Simulation summary

According to scalar-relativistic MP2, an isolated neutral Si–P atom pair (state: lowest found, energy reference: free atoms) (remark: not checked against measurements) has an interaction energy (0.125 Å apart) of 10666.8 eV, an interaction energy (0.15 Å apart) of 7831.3 eV, an interaction energy (0.2 Å apart) of 4565.3 eV, an interaction energy (0.25 Å apart) of 2868.0 eV, an interaction energy (0.3 Å apart) of 1924.5 eV and an interaction energy (0.35 Å apart) of 1370.5 eV.

According to scalar-relativistic ωB97M-V, an isolated neutral Lu–Os atom pair (state: lowest found, energy reference: free atoms) (remark: not checked against measurements) has an interaction energy (1 Å apart) of 260.3 eV.

According to scalar-relativistic MP2, a homonuclear pair of neutral niobium atoms in isolation (state: lowest found, energy reference: free atoms) (remark: not checked against measurements) has an interaction energy (1.1 Å apart) of 107.0 eV, an interaction energy (1.2 Å apart) of 61.93 eV and an interaction energy (1.3 Å apart) of 33.89 eV.

At the scalar-relativistic CCSD(T) level, an isolated neutral Ca–Cs atom pair (state: lowest found, energy reference: free atoms) (remark: not checked against measurements) shows an interaction energy (0.4 Å apart) of 3437.2 eV, an interaction energy (0.45 Å apart) of 2510.4 eV, an interaction energy (0.5 Å apart) of 1875.1 eV, an interaction energy (0.6 Å apart) of 1065.3 eV, an interaction energy (0.7 Å apart) of 644.9 eV and an interaction energy (0.8 Å apart) of 418.9 eV.

At the scalar-relativistic LDA level, an isolated neutral P–Lu atom pair (state: lowest found, energy reference: free atoms) (remark: not checked against measurements) shows an interaction energy (0.25 Å apart) of 9958.6 eV, an interaction energy (0.3 Å apart) of 6306.2 eV, an interaction energy (0.35 Å apart) of 4203.5 eV, an interaction energy (0.4 Å apart) of 2917.7 eV, an interaction energy (0.45 Å apart) of 2075.7 eV and an interaction energy (0.5 Å apart) of 1496.1 eV.

At the scalar-relativistic ωB97M-V level, an isolated neutral Mg–Re atom pair (state: lowest found, energy reference: free atoms) (remark: not checked against measurements) shows an interaction energy (0.6 Å apart) of 715.5 eV, an interaction energy (0.7 Å apart) of 418.8 eV and an interaction energy (0.8 Å apart) of 261.4 eV.

At the scalar-relativistic Hartree-Fock level, an isolated neutral Ti–Ge atom pair (state: lowest found, energy reference: free atoms) (remark: not checked against measurements) shows an interaction energy (2 Å apart) of 2.005 eV and an interaction energy (2.2 Å apart) of 0.157 eV.

According to scalar-relativistic Hartree-Fock, an isolated pair of neutral Ar and Ni atoms (lowest electronic state found, relative to the separate atoms) (remark: not checked against measurements) has an interaction energy (0.5 Å apart) of 971.4 eV, an interaction energy (0.6 Å apart) of 532.7 eV, an interaction energy (0.7 Å apart) of 292.1 eV, an interaction energy (0.8 Å apart) of 169.9 eV, an interaction energy (0.9 Å apart) of 105.4 eV and an interaction energy (1 Å apart) of 68.88 eV.

According to scalar-relativistic r2SCAN, an isolated neutral Ga–Os atom pair (state: lowest found, energy reference: free atoms) (remark: not checked against measurements) has an interaction energy (0.8 Å apart) of 463.3 eV and an interaction energy (0.9 Å apart) of 279.2 eV.

At the scalar-relativistic MP2 level, an isolated pair of neutral Cd and La atoms (lowest electronic state found, relative to the separate atoms) (remark: not checked against measurements) shows an interaction energy (3 Å apart) of -0.076 eV.

At the scalar-relativistic Hartree-Fock level, an isolated pair of neutral P and Rh atoms (lowest electronic state found, relative to the separate atoms) (remark: not checked against measurements) shows an interaction energy (0.5 Å apart) of 1251.0 eV, an interaction energy (0.6 Å apart) of 717.6 eV, an interaction energy (0.7 Å apart) of 436.9 eV, an interaction energy (0.8 Å apart) of 273.2 eV, an interaction energy (0.9 Å apart) of 168.5 eV and an interaction energy (1 Å apart) of 102.3 eV.

At the scalar-relativistic ωB97M-V level, an isolated neutral Ni–I atom pair (state: lowest found, energy reference: free atoms) (remark: not checked against measurements) shows an interaction energy (2.2 Å apart) of -2.859 eV.